Q: What does DFT-PBEsol give for Ca2Rh2SiGeN2 in P4mm (1 + 1 superlattice)?
A: The N(E) within ~0.4 eV of E_F is 0.212 states/eV per atom.

Q: What does DFT (LDA) give for Au1 Cu1 Ga1 Ge1 La1 in No. 44 (m/n superlattice, m = 1, n = 1)?
A: The N(E) within ~0.4 eV of E_F is 0.385 states/eV per atom.

Q: What does DFT-r2SCAN give for Bi1 Mn1 Ni6 in No. 225 (m/n superlattice, m = 1, n = 1)?
A: The N(E) within ~0.4 eV of E_F is 0.604 states/eV per atom, the DOS spin polarization near E_F is -22.65 % and the largest atomic spin magnetic moment is 3.796 μB.

Task: estimate the DFT-r2SCAN result for FeCoZnSi in Pmma (2 + 2 superlattice).
Answer: N(E) within ~0.4 eV of E_F 0.653 states/eV per atom, DOS spin polarization near E_F -33.83 % and largest atomic spin magnetic moment 2.123 μB

Q: What does DFT-PBEsol give for Ag1 Co2 Cu2 Ni1 in No. 38 (m/n superlattice, m = 1, n = 1)?
A: The N(E) within ~0.4 eV of E_F is 1.143 states/eV per atom, the DOS spin polarization near E_F is -69.29 % and the largest atomic spin magnetic moment is 1.693 μB.

Task: estimate the DFT-PBEsol result for Se1 Zr1 in No. 63.
Answer: N(E) within ~0.4 eV of E_F 0.371 states/eV per atom

Q: What does r2SCAN+SOC give for C3 Mo4 in No. 166?
A: The N(E) within ~0.4 eV of E_F is 0.539 states/eV per atom.

Task: estimate the DFT (LDA) result for Ca1 H2 Li4 P2 Pb1 in No. 12 (m/n superlattice, m = 2, n = 2).
Answer: N(E) within ~0.4 eV of E_F 0.114 states/eV per atom

Task: estimate the DFT-PBEsol result for Al2 Co3 Ni1 in No. 123.
Answer: N(E) within ~0.4 eV of E_F 0.961 states/eV per atom, DOS spin polarization near E_F -46.86 % and largest atomic spin magnetic moment 0.929 μB

Q: What does HSEsol give for B1 C1 Ni4 in No. 187 (m/n superlattice, m = 1, n = 1)?
A: The N(E) within ~0.4 eV of E_F is 0.328 states/eV per atom.

Q: What does r2SCAN+D3(BJ) give for Te4 V1 Zr1 in No. 164 (m/n superlattice, m = 1, n = 1)?
A: The N(E) within ~0.4 eV of E_F is 0.566 states/eV per atom, the DOS spin polarization near E_F is 54.44 % and the largest atomic spin magnetic moment is 1.727 μB.

Task: estimate the DFT-PBEsol result for Co1 Mo1 Ta1 in No. 74 (m/n superlattice, m = 1, n = 1).
Answer: N(E) within ~0.4 eV of E_F 1.168 states/eV per atom

Q: What does r2SCAN-L give for Ir5 Ta1 in No. 65?
A: The N(E) within ~0.4 eV of E_F is 0.660 states/eV per atom.

Q: What does SG4 give for tricopper silicide (Cu3Si) in No. 59?
A: The N(E) within ~0.4 eV of E_F is 0.262 states/eV per atom.

Task: estimate the DFT-HSE06 result for BaCaSi4 in P6/mmm (1 + 1 superlattice).
Answer: N(E) within ~0.4 eV of E_F 0.396 states/eV per atom

Q: What does LAK give for Au1 Bi1 Ca1 in No. 186?
A: The N(E) within ~0.4 eV of E_F is 0.178 states/eV per atom.

Task: estimate the DFT-r2SCAN result for Ga2RuIr in Fm-3m.
Answer: N(E) within ~0.4 eV of E_F 0.328 states/eV per atom

Q: What does r2SCAN+SOC give for Au1 In4 Rh1 in No. 123?
A: The N(E) within ~0.4 eV of E_F is 0.407 states/eV per atom.

Task: estimate the DFT-HSE06 result for Ge2 Mo1 Ni2 Pd1 in No. 99 (remark: doubtful: the average over energy may be far from the value at the Fermi level itself, and can even change the other way).
Answer: N(E) within ~0.4 eV of E_F 0.485 states/eV per atom

Task: estimate the vdW-DF-cx result for Co4 Nb1 Ti1 in No. 216 (m/n superlattice, m = 1, n = 1).
Answer: N(E) within ~0.4 eV of E_F 1.562 states/eV per atom, DOS spin polarization near E_F -7.64 % and largest atomic spin magnetic moment 0.294 μB

Q: What does AM05 give for Cd1 Hg1 S2 in No. 129 (m/n superlattice, m = 4, n = 4)?
A: The N(E) within ~0.4 eV of E_F is 0.331 states/eV per atom.

Task: estimate the MS2 result for AgAu in Pmma (3 + 3 superlattice) (remark: doubtful: the k-mesh, or the interpolation on it, may be too coarse).
Answer: N(E) within ~0.4 eV of E_F 0.277 states/eV per atom

Task: estimate the BEEF-vdW result for Cr5 Mo1 in No. 65.
Answer: N(E) within ~0.4 eV of E_F 0.807 states/eV per atom

Task: estimate the DFT (LDA) result for NbPt3 in I4/mmm.
Answer: N(E) within ~0.4 eV of E_F 0.577 states/eV per atom

Q: What does vdW-DF-cx give for Au3 Ba1 Ga1 in No. 107?
A: The N(E) within ~0.4 eV of E_F is 0.430 states/eV per atom.

Q: What does DFT-PBEsol give for Sc4InGaS2 in P-6m2 (1 + 1 superlattice)?
A: The N(E) within ~0.4 eV of E_F is 0.544 states/eV per atom.

Q: What does DFT-r2SCAN give for Hf2Ti2In in Pmmn (2 + 2 superlattice)?
A: The N(E) within ~0.4 eV of E_F is 1.043 states/eV per atom.

Task: estimate the rMS-RPBEl result for Hf3Al in Pmmn.
Answer: N(E) within ~0.4 eV of E_F 0.803 states/eV per atom

Q: What does DFT (LDA) give for Ca1 Pt2 Sb2 in No. 129?
A: The N(E) within ~0.4 eV of E_F is 0.460 states/eV per atom.

Q: What does DFT-PBEsol give for ZrTiTa2Co2 in Cmme (2 + 2 superlattice)?
A: The N(E) within ~0.4 eV of E_F is 1.109 states/eV per atom.

Task: estimate the LDA (VWN) result for Ge3 Si1 Ta1 Zr1 in No. 25 (m/n superlattice, m = 1, n = 1).
Answer: N(E) within ~0.4 eV of E_F 0.556 states/eV per atom

Task: estimate the SOGGA result for Ti2Co3Ir3 in R-3m (1 + 1 superlattice).
Answer: N(E) within ~0.4 eV of E_F 1.108 states/eV per atom